Relaxed structures from a DFT study of an N vacancy near the interface of pseudomorphic Al0.25Ga0.75N on GaN(0001)

They can include metastable forms and reference structures, such as a clean host or a free molecule. Learned potentials proposed many of the starting structures, and made any amorphous part.

A reaction's end (Al20Ga140HN159, charge +2), relaxed in r2SCAN:
320
Lattice="12.7344 0 0 0 11.0283 0 0 0 25.7721" pbc="T T T"
N 3.182 1.84 0.671
N 6.363 1.841 0.711
N 9.548 1.838 0.675
N 12.733 1.844 0.724
N 1.586 4.594 0.724
N 4.772 4.596 0.714
N 7.953 4.595 0.718
N 11.14 4.596 0.735
N -0.001 7.354 0.676
N 3.182 7.355 0.714
N 6.364 7.353 0.666
N 9.549 7.357 0.719
N 1.593 10.112 0.714
N 4.772 10.109 0.711
N 7.957 10.108 0.711
N 11.139 10.111 0.714
Ga 1.598 0.923 1.327
Ga 4.768 0.92 1.326
Ga 7.954 0.919 1.321
Ga 11.137 0.921 1.325
Ga 0.001 3.676 1.339
Ga 3.183 3.67 1.328
Ga 6.359 3.674 1.335
Ga 9.538 3.667 1.319
Ga 1.59 6.438 1.326
Ga 4.779 6.437 1.326
Ga 7.948 6.439 1.323
Ga 11.145 6.448 1.319
Ga 0.001 9.192 1.323
Ga 3.184 9.192 1.338
Ga 6.363 9.184 1.325
Ga 9.547 9.197 1.335
N 1.591 0.927 3.297
N 4.77 0.919 3.29
N 7.953 0.918 3.285
N 11.142 0.921 3.296
N 3.176 3.675 3.297
N 6.359 3.673 3.296
N 9.541 3.671 3.315
N 12.721 3.684 3.337
N 1.593 6.434 3.297
N 4.776 6.434 3.291
N 7.954 6.436 3.291
N 11.143 6.444 3.316
N 0.001 9.196 3.288
N 3.183 9.191 3.298
N 6.364 9.186 3.288
N 9.55 9.196 3.297
Ga 11.121 4.606 3.817
Ga -0.001 1.829 3.917
Ga 3.187 1.837 3.923
Ga 6.361 1.835 3.917
Ga 9.542 1.815 3.907
Ga 1.599 4.603 3.918
Ga 4.771 4.599 3.916
Ga 7.936 4.603 3.909
Ga 0.018 7.369 3.908
Ga 3.191 7.356 3.92
Ga 6.361 7.355 3.923
Ga 9.533 7.365 3.909
Ga 1.597 10.113 3.915
Ga 4.776 10.11 3.919
Ga 7.949 10.107 3.913
Ga 11.143 10.107 3.918
N 0.008 1.824 5.902
N 3.19 1.84 5.885
N 6.366 1.836 5.881
N 9.54 1.788 5.869
N 1.607 4.598 5.902
N 4.774 4.599 5.879
N 7.941 4.596 5.874
N 6.372 7.345 5.883
N 0.039 7.385 5.871
N 3.191 7.351 5.883
N 9.542 7.365 5.875
N 1.606 10.115 5.879
N 4.779 10.106 5.881
N 7.949 10.098 5.875
N 11.147 10.107 5.883
N 11.175 4.578 6.011
Ga 1.619 0.907 6.517
Ga 4.779 0.91 6.518
Ga 7.93 0.887 6.52
Ga 11.141 0.905 6.521
Ga 0.1 3.62 6.528
Ga 9.404 3.562 6.497
Ga 3.209 3.669 6.517
Ga 6.342 3.669 6.518
Ga 1.611 6.445 6.521
Ga 4.78 6.434 6.52
Ga 7.956 6.435 6.525
Ga 11.169 6.611 6.498
Ga 0.021 9.225 6.52
Ga 3.193 9.189 6.518
Ga 6.362 9.181 6.52
Ga 9.54 9.212 6.518
H 10.941 4.702 7.003
N 1.592 0.932 8.472
N 4.777 0.916 8.472
N 7.963 0.917 8.471
N 11.151 0.934 8.472
N 3.176 3.67 8.472
N 6.37 3.672 8.473
N 9.57 3.672 8.451
N 1.583 6.421 8.472
N 4.776 6.431 8.473
N 7.966 6.43 8.473
N 11.157 6.419 8.452
N 0.003 9.191 8.472
N 3.18 9.189 8.475
N 6.37 9.187 8.473
N 9.559 9.19 8.473
Ga 0.007 1.811 9.125
Ga 3.197 1.831 9.124
Ga 6.367 1.831 9.122
Ga 9.546 1.825 9.127
Ga 1.625 4.607 9.127
Ga 4.782 4.601 9.125
Ga 7.95 4.602 9.124
Ga 0.01 7.361 9.127
Ga 3.195 7.354 9.124
Ga 6.367 7.354 9.119
Ga 9.542 7.356 9.124
Ga 1.595 10.105 9.126
Ga 4.78 10.106 9.12
Ga 7.955 10.105 9.123
Ga 11.149 10.105 9.125
Ga 11.111 4.613 9.179
N 0.001 1.849 11.054
N 3.187 1.837 11.063
N 6.369 1.834 11.068
N 9.551 1.839 11.062
N 1.584 4.59 11.055
N 4.772 4.596 11.068
N 7.966 4.595 11.066
N 11.146 4.594 11.078
N 3.182 7.347 11.068
N 6.37 7.349 11.063
N 9.556 7.347 11.066
N 0 7.354 11.063
N 1.589 10.114 11.069
N 4.779 10.108 11.068
N 7.959 10.108 11.069
N 11.148 10.114 11.068
Ga 1.603 0.919 11.72
Ga 4.778 0.915 11.721
Ga 7.956 0.915 11.722
Ga 11.136 0.919 11.721
Ga 0.007 3.673 11.727
Ga 3.191 3.667 11.72
Ga 6.366 3.672 11.709
Ga 9.537 3.664 11.732
Ga 1.591 6.441 11.721
Ga 4.779 6.434 11.721
Ga 7.957 6.435 11.722
Ga 11.147 6.451 11.732
Ga 0.002 9.194 11.724
Ga 3.187 9.191 11.709
Ga 6.367 9.186 11.72
Ga 9.55 9.193 11.71
N 6.368 3.676 13.645
N 3.183 9.19 13.646
N 9.552 9.19 13.646
N 1.62 0.939 13.666
N 4.744 0.937 13.67
N 7.992 0.937 13.67
N 11.114 0.939 13.666
N 3.181 3.642 13.666
N 9.552 3.641 13.671
N 0 3.676 13.651
N 1.56 6.448 13.666
N 11.174 6.45 13.671
N 4.806 6.451 13.67
N 7.929 6.45 13.669
N 0 9.154 13.67
N 6.368 9.154 13.67
Ga 0.001 1.837 14.303
Al 3.184 1.838 14.283
Ga 6.367 1.838 14.298
Al 9.551 1.836 14.286
Ga 1.594 4.596 14.303
Ga 4.776 4.596 14.297
Ga 7.956 4.596 14.3
Ga 11.142 4.595 14.305
Al 0.002 7.353 14.286
Ga 3.185 7.353 14.297
Al 6.367 7.353 14.283
Ga 9.549 7.354 14.301
Ga 1.593 10.109 14.298
Ga 4.776 10.108 14.297
Ga 7.959 10.108 14.298
Ga 11.142 10.108 14.299
N 3.183 1.839 16.169
N 9.552 1.838 16.172
N 0 1.874 16.248
N 6.367 1.874 16.246
N 1.56 4.577 16.247
N 4.805 4.577 16.245
N 7.928 4.577 16.247
N 11.173 4.578 16.248
N 0 7.352 16.172
N 3.182 7.388 16.245
N 6.367 7.352 16.171
N 9.551 7.388 16.247
N 1.622 10.093 16.245
N 4.744 10.091 16.245
N 7.99 10.092 16.246
N 11.112 10.092 16.246
Ga 1.599 0.923 16.859
Ga 4.769 0.923 16.856
Ga 7.965 0.923 16.857
Ga 11.136 0.923 16.86
Al 0 3.676 16.856
Ga 3.184 3.668 16.858
Al 6.366 3.676 16.852
Ga 9.55 3.668 16.86
Ga 1.585 6.438 16.86
Ga 4.781 6.437 16.856
Ga 7.952 6.437 16.858
Ga 11.149 6.438 16.86
Ga 0 9.184 16.858
Al 3.183 9.191 16.852
Ga 6.367 9.183 16.856
Al 9.55 9.191 16.853
N 6.366 3.677 18.741
N 12.733 3.677 18.743
N 3.182 9.191 18.74
N 9.55 9.191 18.741
N 1.623 0.939 18.81
N 4.741 0.939 18.809
N 7.992 0.939 18.81
N 11.109 0.939 18.812
N 3.182 3.639 18.81
N 9.55 3.639 18.811
N 1.558 6.452 18.811
N 4.807 6.453 18.809
N 7.926 6.452 18.811
N 11.175 6.452 18.812
N -0.001 9.152 18.81
N 6.366 9.153 18.809
Ga -0.001 1.846 19.418
Al 3.183 1.839 19.415
Ga 6.366 1.845 19.415
Al 9.55 1.839 19.416
Ga 1.585 4.592 19.418
Ga 4.78 4.592 19.415
Ga 7.952 4.592 19.417
Ga 11.147 4.592 19.419
Al -0.001 7.353 19.416
Ga 3.183 7.36 19.416
Al 6.366 7.353 19.414
Ga 9.55 7.359 19.417
Ga 1.597 10.107 19.416
Ga 4.769 10.106 19.414
Ga 7.964 10.107 19.415
Ga 11.136 10.106 19.417
N 3.182 1.839 21.304
N 9.55 1.84 21.306
N 6.366 7.352 21.303
N 12.733 7.353 21.306
N 6.366 1.877 21.373
N 12.733 1.878 21.376
N 1.557 4.577 21.376
N 4.806 4.577 21.373
N 7.925 4.577 21.375
N 11.174 4.577 21.377
N 3.182 7.391 21.373
N 9.55 7.39 21.375
N 1.623 10.092 21.374
N 4.741 10.091 21.371
N 7.991 10.091 21.373
N 11.109 10.091 21.375
Ga 1.597 0.924 21.973
Ga 4.767 0.923 21.971
Ga 7.964 0.923 21.972
Ga 11.135 0.924 21.974
Ga 3.182 3.669 21.973
Al 6.365 3.677 21.974
Ga 9.549 3.67 21.975
Al 12.732 3.677 21.978
Ga 1.584 6.438 21.974
Ga 4.78 6.438 21.971
Ga 7.951 6.438 21.973
Ga 11.148 6.438 21.976
Ga -0.001 9.184 21.974
Al 3.182 9.191 21.973
Ga 6.365 9.184 21.97
Al 9.549 9.191 21.974
N 1.624 0.941 23.935
N 4.738 0.94 23.931
N 7.992 0.94 23.933
N 11.107 0.941 23.937
N 3.18 3.637 23.935
N 9.55 3.638 23.94
N 6.364 3.678 23.87
N 12.731 3.678 23.877
N 1.555 6.453 23.937
N 4.808 6.454 23.932
N 7.923 6.454 23.935
N 11.176 6.453 23.941
N 3.181 9.191 23.869
N 6.365 9.151 23.931
N 9.549 9.191 23.871
N 12.733 9.151 23.936
Ga -0.001 1.843 24.528
Al 3.182 1.839 24.537
Ga 6.364 1.842 24.523
Al 9.548 1.838 24.537
Ga 1.587 4.594 24.528
Ga 4.776 4.595 24.525
Ga 7.951 4.594 24.526
Ga 11.143 4.594 24.531
Al 0 7.354 24.538
Ga 3.183 7.358 24.525
Al 6.364 7.354 24.534
Ga 9.548 7.358 24.526
Ga 1.595 10.109 24.525
Ga 4.77 10.108 24.524
Ga 7.959 10.108 24.523
Ga 11.137 10.108 24.524

A reaction's end (Al20Ga140HN159, charge +2), relaxed in r2SCAN:
320
Lattice="12.7344 0 0 0 11.0283 0 0 0 25.7721" pbc="T T T"
N -0.001 1.838 0.735
N 3.183 1.838 0.674
N 6.366 1.841 0.71
N 9.549 1.838 0.674
N 1.587 4.593 0.724
N 4.776 4.594 0.713
N 7.956 4.594 0.714
N 11.145 4.593 0.723
N 3.183 7.351 0.714
N 6.366 7.351 0.666
N 9.55 7.351 0.714
N 12.733 7.35 0.672
N 1.594 10.106 0.719
N 4.774 10.106 0.711
N 7.959 10.106 0.71
N 11.138 10.106 0.72
Ga 1.604 0.916 1.319
Ga 4.775 0.918 1.321
Ga 7.957 0.918 1.321
Ga 11.128 0.916 1.319
Ga -0.001 3.68 1.338
Ga 3.186 3.673 1.325
Ga 6.366 3.676 1.337
Ga 9.546 3.673 1.325
Ga 1.587 6.438 1.328
Ga 4.782 6.435 1.326
Ga 7.95 6.435 1.326
Ga 11.145 6.438 1.328
Ga 3.188 9.186 1.335
Ga 6.366 9.182 1.325
Ga 9.544 9.186 1.335
Ga 12.733 9.181 1.324
N 1.599 0.916 3.314
N 4.776 0.916 3.285
N 7.956 0.916 3.285
N 11.133 0.915 3.314
N -0.001 3.665 3.337
N 3.183 3.678 3.296
N 6.366 3.675 3.297
N 9.549 3.678 3.296
N 1.587 6.431 3.298
N 4.778 6.434 3.29
N 7.954 6.434 3.29
N 11.144 6.431 3.298
N 3.186 9.187 3.296
N 6.366 9.187 3.289
N 9.545 9.187 3.296
N 12.733 9.185 3.292
Ga -0.001 1.818 3.814
Ga 3.205 1.845 3.907
Ga 6.366 1.838 3.913
Ga 9.527 1.845 3.907
Ga 1.602 4.6 3.917
Ga 4.78 4.6 3.919
Ga 7.952 4.6 3.919
Ga 11.13 4.6 3.917
Ga 3.189 7.349 3.916
Ga 9.543 7.349 3.916
Ga 6.366 7.354 3.923
Ga 12.733 7.35 3.924
Ga 1.596 10.088 3.909
Ga 4.779 10.107 3.917
Ga 7.953 10.107 3.917
Ga 11.136 10.088 3.909
N 6.366 1.847 5.874
N 3.224 1.856 5.869
N 9.508 1.856 5.869
N 1.601 4.612 5.901
N 4.777 4.6 5.882
N 7.957 4.6 5.882
N 11.131 4.612 5.901
N 3.189 7.35 5.879
N 6.366 7.354 5.883
N 9.543 7.35 5.879
N 12.733 7.361 5.887
N 1.599 10.094 5.875
N 4.777 10.113 5.88
N 7.956 10.113 5.88
N 11.133 10.094 5.875
N -0.001 1.877 6.01
Ga 1.754 0.854 6.498
Ga 4.807 0.915 6.52
Ga 7.925 0.915 6.52
Ga 10.977 0.853 6.498
Ga 3.201 3.687 6.521
Ga 6.366 3.681 6.518
Ga 9.531 3.687 6.521
Ga -0.001 3.797 6.524
Ga 4.782 6.435 6.519
Ga 7.951 6.435 6.519
Ga 1.6 6.464 6.517
Ga 11.133 6.464 6.517
Ga 3.205 9.174 6.518
Ga 6.366 9.187 6.519
Ga 9.527 9.174 6.518
Ga 12.733 9.195 6.524
H -0.001 1.636 7.008
N 1.584 0.939 8.452
N 4.772 0.921 8.471
N 7.96 0.921 8.471
N 11.149 0.939 8.452
N 3.167 3.676 8.472
N 6.366 3.677 8.475
N 9.565 3.676 8.472
N 1.581 6.431 8.471
N 4.772 6.435 8.473
N 7.96 6.435 8.473
N 11.151 6.431 8.471
N 3.177 9.194 8.473
N 6.366 9.193 8.472
N 9.555 9.194 8.473
N 12.733 9.198 8.473
Ga 3.195 1.842 9.127
Ga 6.366 1.839 9.124
Ga 9.537 1.842 9.127
Ga 1.617 4.617 9.126
Ga 4.781 4.606 9.124
Ga 7.951 4.606 9.124
Ga 11.116 4.617 9.126
Ga 3.191 7.355 9.125
Ga 6.366 7.356 9.118
Ga 9.541 7.355 9.125
Ga 12.733 7.362 9.124
Ga 1.59 10.102 9.126
Ga 4.779 10.11 9.122
Ga 7.953 10.11 9.122
Ga 11.142 10.102 9.126
Ga -0.001 1.802 9.181
N -0.001 1.844 11.079
N 3.182 1.839 11.063
N 6.366 1.837 11.069
N 9.551 1.839 11.063
N 1.582 4.593 11.054
N 4.769 4.597 11.068
N 7.963 4.597 11.068
N 11.15 4.593 11.054
N 3.18 7.35 11.068
N 9.552 7.35 11.068
N 6.366 7.352 11.063
N 12.733 7.359 11.063
N 1.587 10.118 11.067
N 4.776 10.111 11.068
N 7.957 10.111 11.068
N 11.145 10.118 11.067
Ga 1.608 0.916 11.733
Ga 4.778 0.918 11.722
Ga 7.955 0.918 11.722
Ga 11.124 0.916 11.733
Ga -0.001 3.686 11.727
Ga 3.188 3.672 11.721
Ga 6.366 3.676 11.71
Ga 9.544 3.672 11.721
Ga 1.588 6.445 11.72
Ga 4.777 6.436 11.721
Ga 7.954 6.436 11.721
Ga 11.145 6.445 11.72
Ga 3.185 9.192 11.71
Ga 6.366 9.188 11.72
Ga 9.546 9.191 11.71
Ga 12.733 9.194 11.724
N 6.366 3.677 13.646
N 3.18 9.191 13.646
N 9.551 9.191 13.646
N 1.62 0.939 13.672
N 4.742 0.939 13.67
N 7.99 0.939 13.67
N 11.112 0.939 13.672
N 3.179 3.642 13.666
N 9.553 3.642 13.666
N -0.001 3.678 13.651
N 1.559 6.449 13.666
N 11.173 6.449 13.666
N 4.805 6.452 13.669
N 7.927 6.452 13.669
N 6.366 9.156 13.67
N 12.733 9.156 13.67
Ga -0.001 1.839 14.305
Al 3.184 1.84 14.286
Ga 6.366 1.84 14.298
Al 9.548 1.84 14.286
Ga 1.592 4.597 14.303
Ga 4.775 4.597 14.297
Ga 7.956 4.597 14.297
Ga 11.139 4.597 14.303
Ga 3.184 7.354 14.297
Al 6.366 7.354 14.283
Ga 9.549 7.354 14.297
Al 12.733 7.352 14.284
Ga 1.591 10.108 14.302
Ga 4.774 10.11 14.298
Ga 7.958 10.11 14.298
Ga 11.14 10.108 14.302
N 3.182 1.839 16.172
N 9.551 1.839 16.172
N -0.001 1.875 16.249
N 6.366 1.874 16.246
N 1.56 4.577 16.248
N 4.804 4.578 16.244
N 7.928 4.577 16.245
N 11.173 4.578 16.248
N 3.182 7.388 16.245
N 6.366 7.352 16.171
N 9.551 7.388 16.246
N 12.733 7.353 16.17
N 1.621 10.092 16.247
N 4.743 10.091 16.246
N 7.989 10.092 16.246
N 11.111 10.092 16.247
Ga 1.598 0.923 16.86
Ga 4.768 0.923 16.858
Ga 7.964 0.923 16.858
Ga 11.134 0.923 16.86
Al -0.001 3.677 16.856
Ga 3.183 3.669 16.86
Al 6.366 3.676 16.852
Ga 9.549 3.669 16.86
Ga 1.584 6.438 16.859
Ga 4.781 6.437 16.857
Ga 7.951 6.437 16.857
Ga 11.148 6.438 16.859
Al 3.182 9.191 16.853
Ga 6.366 9.183 16.857
Al 9.549 9.191 16.853
Ga 12.733 9.183 16.859
N -0.001 3.676 18.743
N 6.366 3.676 18.74
N 3.181 9.19 18.741
N 9.55 9.19 18.741
N 1.623 0.938 18.812
N 4.741 0.939 18.81
N 7.991 0.939 18.81
N 11.109 0.938 18.812
N 3.181 3.638 18.811
N 9.55 3.638 18.811
N 1.557 6.452 18.811
N 4.807 6.453 18.809
N 7.925 6.452 18.809
N 11.175 6.452 18.811
N 6.366 9.153 18.809
N 12.733 9.152 18.811
Ga -0.001 1.845 19.419
Al 3.182 1.838 19.416
Ga 6.366 1.845 19.415
Al 9.55 1.838 19.416
Ga 1.585 4.592 19.418
Ga 4.78 4.592 19.416
Ga 7.952 4.592 19.416
Ga 11.147 4.592 19.418
Ga 3.183 7.359 19.416
Al 6.366 7.352 19.413
Ga 9.55 7.359 19.416
Al 12.733 7.352 19.416
Ga 1.597 10.106 19.417
Ga 4.768 10.106 19.415
Ga 7.964 10.106 19.415
Ga 11.136 10.106 19.417
N 3.182 1.838 21.306
N 9.551 1.838 21.306
N 6.366 7.352 21.302
N 12.733 7.352 21.306
N -0.001 1.876 21.378
N 6.366 1.876 21.373
N 1.557 4.576 21.377
N 4.806 4.576 21.373
N 7.926 4.576 21.373
N 11.175 4.576 21.377
N 3.182 7.39 21.374
N 9.551 7.39 21.374
N 1.623 10.091 21.376
N 4.741 10.09 21.373
N 7.991 10.091 21.373
N 11.109 10.091 21.376
Ga 1.597 0.923 21.976
Ga 4.768 0.922 21.972
Ga 7.964 0.922 21.972
Ga 11.135 0.923 21.976
Al -0.001 3.676 21.978
Ga 3.183 3.669 21.974
Al 6.366 3.676 21.973
Ga 9.55 3.669 21.974
Ga 1.585 6.436 21.974
Ga 4.781 6.437 21.971
Ga 7.951 6.437 21.971
Ga 11.148 6.436 21.974
Al 3.183 9.19 21.974
Ga 6.366 9.182 21.97
Al 9.55 9.19 21.974
Ga 12.733 9.182 21.974
N 1.624 0.939 23.94
N 4.739 0.939 23.933
N 7.993 0.939 23.933
N 11.108 0.939 23.94
N 3.181 3.636 23.937
N 9.55 3.636 23.937
N -0.001 3.674 23.878
N 6.366 3.676 23.869
N 1.555 6.451 23.936
N 4.809 6.453 23.932
N 7.923 6.452 23.932
N 11.176 6.452 23.936
N 6.366 9.149 23.93
N 12.733 9.149 23.937
N 3.181 9.189 23.87
N 9.55 9.189 23.87
Ga -0.001 1.841 24.531
Al 3.184 1.838 24.537
Ga 6.366 1.843 24.522
Al 9.548 1.838 24.537
Ga 1.588 4.593 24.529
Ga 4.779 4.594 24.525
Ga 7.953 4.594 24.525
Ga 11.145 4.593 24.529
Ga 3.183 7.355 24.525
Al 6.366 7.352 24.534
Ga 9.549 7.355 24.525
Al 12.733 7.35 24.538
Ga 1.595 10.105 24.526
Ga 4.772 10.106 24.523
Ga 7.96 10.106 24.523
Ga 11.137 10.105 24.526

A reaction's end (Al20Ga140HN159, charge +2), relaxed in r2SCAN:
320
Lattice="12.7344 0 0 0 11.0283 0 0 0 25.7721" pbc="T T T"
N 0.001 1.84 0.718
N 3.186 1.837 0.665
N 6.365 1.839 0.708
N 9.548 1.837 0.668
N 1.59 4.593 0.718
N 4.778 4.595 0.709
N 7.956 4.593 0.712
N 11.144 4.593 0.721
N 0 7.353 0.668
N 3.186 7.355 0.71
N 6.366 7.352 0.664
N 9.55 7.354 0.712
N 1.595 10.107 0.709
N 4.774 10.108 0.71
N 7.959 10.107 0.708
N 11.14 10.106 0.707
Ga 1.603 0.918 1.317
Ga 4.772 0.919 1.324
Ga 7.958 0.918 1.32
Ga 11.134 0.917 1.314
Ga 0.001 3.675 1.333
Ga 3.19 3.667 1.317
Ga 6.364 3.673 1.332
Ga 9.546 3.668 1.319
Ga 1.591 6.44 1.315
Ga 4.782 6.436 1.323
Ga 7.95 6.437 1.319
Ga 11.146 6.44 1.319
Ga 0.001 9.188 1.319
Ga 3.186 9.19 1.335
Ga 6.366 9.183 1.324
Ga 9.548 9.192 1.331
N 1.601 0.916 3.286
N 4.775 0.918 3.288
N 7.955 0.916 3.283
N 11.137 0.912 3.282
N 0.001 3.675 3.321
N 3.191 3.67 3.286
N 6.364 3.672 3.292
N 9.546 3.67 3.297
N 1.597 6.44 3.283
N 4.779 6.432 3.289
N 7.954 6.434 3.282
N 11.145 6.438 3.297
N 0.002 9.193 3.284
N 3.187 9.19 3.296
N 6.367 9.186 3.288
N 9.549 9.193 3.291
Ga 0.001 1.811 3.874
Ga 3.191 1.834 3.915
Ga 6.367 1.835 3.915
Ga 9.544 1.822 3.901
Ga 1.616 4.607 3.875
Ga 4.781 4.597 3.914
Ga 7.946 4.6 3.9
Ga 11.128 4.602 3.874
Ga 0.01 7.361 3.901
Ga 3.194 7.355 3.913
Ga 6.366 7.354 3.919
Ga 9.538 7.359 3.9
Ga 1.597 10.105 3.912
Ga 4.78 10.109 3.916
Ga 7.954 10.107 3.914
Ga 11.141 10.101 3.911
N 0 1.813 5.87
N 3.185 1.839 5.881
N 6.368 1.837 5.88
N 9.546 1.814 5.862
N 1.612 4.606 5.872
N 4.775 4.596 5.881
N 7.942 4.6 5.864
N 11.128 4.602 5.923
N 6.369 7.35 5.881
N 0.018 7.365 5.863
N 3.189 7.353 5.879
N 9.538 7.36 5.864
N 1.596 10.111 5.88
N 4.779 10.109 5.88
N 7.957 10.104 5.879
N 11.144 10.103 5.878
Ga 0.035 3.654 6.273
Ga 1.608 0.91 6.501
Ga 4.781 0.914 6.512
Ga 7.947 0.904 6.513
Ga 11.128 0.903 6.499
Ga 9.481 3.635 6.453
Ga 3.202 3.669 6.502
Ga 6.361 3.671 6.512
Ga 4.781 6.434 6.512
Ga 7.955 6.433 6.51
Ga 1.601 6.451 6.499
Ga 11.142 6.51 6.454
Ga 0.007 9.201 6.511
Ga 3.192 9.192 6.507
Ga 6.367 9.186 6.513
Ga 9.543 9.194 6.511
N 9.603 3.661 8.429
Ga 11.379 4.451 8.389
N 11.181 6.386 8.431
N 1.583 0.941 8.465
N 4.774 0.923 8.47
N 7.969 0.911 8.472
N 11.136 0.91 8.461
N 3.172 3.673 8.465
N 6.394 3.673 8.474
N 1.595 6.441 8.462
N 4.781 6.432 8.471
N 7.974 6.421 8.467
N 0.002 9.182 8.471
N 3.184 9.2 8.469
N 6.372 9.186 8.47
N 9.562 9.158 8.473
Ga 3.194 1.834 9.121
Ga 6.375 1.83 9.115
Ga 9.548 1.836 9.117
Ga 4.808 4.602 9.115
Ga 8.001 4.595 9.112
Ga 6.381 7.35 9.112
Ga 9.569 7.308 9.113
Ga 12.733 7.346 9.118
Ga 3.21 7.371 9.117
Ga 1.593 10.095 9.117
Ga 4.787 10.112 9.114
Ga 7.964 10.095 9.114
Ga 11.137 10.078 9.118
Ga 12.715 1.711 9.155
Ga 1.71 4.678 9.159
H 10.932 4.721 10.296
N 3.181 1.84 11.061
N 6.366 1.834 11.066
N 9.546 1.842 11.064
N 12.726 1.849 11.061
N 1.581 4.598 11.062
N 4.768 4.597 11.061
N 7.967 4.591 11.064
N 3.179 7.349 11.064
N 6.372 7.346 11.06
N 9.559 7.345 11.065
N 12.728 7.356 11.064
N 1.588 10.118 11.063
N 4.778 10.109 11.065
N 7.956 10.107 11.064
N 11.144 10.116 11.066
N 11.11 4.614 11.287
Ga 1.606 0.917 11.726
Ga 4.778 0.915 11.718
Ga 7.95 0.91 11.718
Ga 11.119 0.916 11.732
Ga 0.017 3.667 11.736
Ga 3.197 3.666 11.725
Ga 6.362 3.674 11.703
Ga 4.779 6.436 11.717
Ga 7.959 6.432 11.721
Ga 1.586 6.457 11.732
Ga 0.001 9.2 11.723
Ga 3.187 9.194 11.707
Ga 6.366 9.184 11.715
Ga 9.543 9.192 11.705
Ga 9.486 3.639 11.791
Ga 11.142 6.507 11.793
N 6.363 3.679 13.642
N 3.179 9.192 13.643
N 9.548 9.191 13.645
N 1.616 0.942 13.667
N 4.74 0.939 13.667
N 7.987 0.937 13.669
N 11.108 0.94 13.673
N 3.176 3.644 13.667
N 9.536 3.634 13.714
N 12.731 3.678 13.656
N 1.556 6.452 13.672
N 4.803 6.452 13.666
N 7.928 6.45 13.671
N 11.172 6.467 13.716
N -0.001 9.157 13.67
N 6.364 9.155 13.666
Al 3.182 1.84 14.285
Ga 6.364 1.84 14.297
Al 9.542 1.829 14.306
Ga 12.73 1.837 14.311
Ga 1.591 4.599 14.31
Ga 4.774 4.598 14.298
Ga 7.943 4.6 14.318
Ga 11.136 4.598 14.318
Al 0.004 7.362 14.307
Ga 3.185 7.356 14.299
Al 6.364 7.354 14.282
Ga 9.538 7.362 14.319
Ga 1.591 10.111 14.301
Ga 4.774 10.11 14.296
Ga 7.954 10.109 14.298
Ga 11.139 10.107 14.303
N 3.18 1.84 16.169
N 9.548 1.834 16.185
N 6.364 1.875 16.245
N 4.803 4.578 16.244
N 0.002 7.356 16.186
N 3.182 7.389 16.245
N 6.364 7.353 16.169
N 1.621 10.095 16.246
N 4.742 10.093 16.243
N 7.987 10.092 16.246
N 11.11 10.092 16.248
N 12.731 1.875 16.251
N 1.558 4.579 16.251
N 7.922 4.58 16.258
N 11.171 4.578 16.257
N 9.545 7.391 16.259
Ga 1.597 0.925 16.862
Ga 4.766 0.923 16.857
Ga 7.959 0.921 16.863
Ga 11.134 0.921 16.867
Ga 3.182 3.669 16.861
Al 6.361 3.676 16.858
Ga 9.546 3.668 16.866
Al 12.732 3.677 16.862
Ga 1.587 6.439 16.866
Ga 4.78 6.438 16.858
Ga 7.946 6.44 16.867
Ga 11.147 6.441 16.866
Ga -0.001 9.188 16.866
Al 3.182 9.192 16.853
Ga 6.364 9.183 16.857
Al 9.547 9.194 16.86
N 6.363 3.676 18.743
N 12.732 3.677 18.746
N 3.181 9.191 18.739
N 9.549 9.193 18.745
N 1.623 0.939 18.811
N 4.74 0.939 18.807
N 7.988 0.938 18.812
N 11.108 0.939 18.815
N 3.181 3.639 18.81
N 9.548 3.639 18.814
N 1.558 6.452 18.814
N 4.806 6.453 18.809
N 7.923 6.453 18.815
N 11.174 6.453 18.815
N 6.365 9.153 18.808
N 12.733 9.154 18.814
Ga -0.001 1.846 19.421
Al 3.182 1.839 19.416
Ga 6.364 1.845 19.418
Al 9.548 1.838 19.418
Ga 1.585 4.592 19.421
Ga 4.779 4.593 19.418
Ga 7.95 4.592 19.419
Ga 11.146 4.593 19.421
Al -0.001 7.353 19.418
Ga 3.183 7.36 19.418
Al 6.364 7.354 19.416
Ga 9.549 7.36 19.42
Ga 1.597 10.107 19.419
Ga 4.767 10.107 19.415
Ga 7.961 10.106 19.419
Ga 11.135 10.107 19.422
N 3.182 1.839 21.303
N 9.55 1.838 21.305
N -0.001 7.352 21.305
N 6.365 7.353 21.303
N -0.001 1.877 21.376
N 6.365 1.876 21.372
N 1.558 4.576 21.375
N 4.806 4.577 21.373
N 7.925 4.576 21.374
N 11.174 4.577 21.376
N 3.182 7.391 21.373
N 9.55 7.39 21.375
N 1.624 10.091 21.373
N 4.741 10.091 21.37
N 7.99 10.091 21.373
N 11.108 10.091 21.376
Ga 1.597 0.923 21.974
Ga 4.767 0.922 21.972
Ga 7.963 0.923 21.973
Ga 11.135 0.923 21.975
Ga 3.182 3.669 21.974
Al 6.365 3.676 21.974
Ga 9.549 3.669 21.975
Al 12.733 3.677 21.977
Ga 1.585 6.437 21.974
Ga 4.78 6.437 21.972
Ga 7.95 6.437 21.973
Ga 11.148 6.437 21.975
Ga -0.001 9.183 21.973
Al 3.183 9.191 21.973
Ga 6.365 9.183 21.972
Al 9.549 9.19 21.975
N 1.625 0.939 23.933
N 4.74 0.938 23.929
N 7.993 0.939 23.931
N 11.107 0.94 23.934
N 3.182 3.636 23.933
N 9.55 3.636 23.935
N -0.001 3.676 23.873
N 6.366 3.676 23.868
N 1.557 6.452 23.934
N 4.809 6.453 23.93
N 7.923 6.453 23.932
N 11.177 6.452 23.935
N 0 9.15 23.932
N 3.184 9.19 23.867
N 6.365 9.15 23.929
N 9.549 9.19 23.868
Ga 0 1.842 24.526
Al 3.185 1.837 24.534
Ga 6.365 1.841 24.523
Al 9.549 1.838 24.534
Ga 1.589 4.593 24.526
Ga 4.779 4.594 24.523
Ga 7.953 4.593 24.524
Ga 11.145 4.593 24.527
Al 0 7.352 24.535
Ga 3.185 7.357 24.523
Al 6.366 7.353 24.533
Ga 9.549 7.356 24.524
Ga 1.596 10.106 24.523
Ga 4.772 10.107 24.524
Ga 7.96 10.107 24.523
Ga 11.138 10.106 24.521
